Computed values

WC predicts that K<sub>2</sub>BaS<sub>2</sub> (I4/mmm) (remark: without LO-TO splitting) has a highest Γ-point phonon frequency of 242 cm⁻¹. rVV10 gives HfZr<sub>2</sub>S<sub>2</sub>Se<sub>4</sub> (P3m1) (under 1.5 GPa) (remark: without LO-TO splitting) a highest Γ-point phonon frequency of 310 cm⁻¹. MACE-MPA-0 (machine-learned potential) gives MgZr<sub>3</sub>N (Pmmm) (under 12 GPa) (remark: without LO-TO splitting) a highest Γ-point phonon frequency of 515 cm⁻¹. PBEsol gives ZrTiAg (I4mm) (under uniaxial strain of -1% in the [100] direction) (remark: without LO-TO splitting) a highest Γ-point phonon frequency of 247 cm⁻¹. r²SCAN+rVV10 gives GeAs2Te4 (R-3m) (-2.4% uniaxial strain along [1-100]) (remark: without LO-TO splitting) a highest Γ-point phonon frequency of 203 cm⁻¹. PBEsol predicts that CaSnO3 (Cmcm) (-1% uniaxial strain along [100]) (remark: without LO-TO splitting) has a highest Γ-point phonon frequency of 669 cm⁻¹. r2SCAN predicts that MoPt (Pmma) (under uniaxial strain of +1% in the [001] direction) (remark: without LO-TO splitting) has a highest Γ-point phonon frequency of 217 cm⁻¹. BEEF-vdW gives Mg<sub>4</sub>IrCu (I422) (remark: without LO-TO splitting) a highest Γ-point phonon frequency of 289 cm⁻¹.